Computed values

We ran r2SCAN on LiAgHgCl4 in Imma and found that its formation energy is -1.09 eV per atom.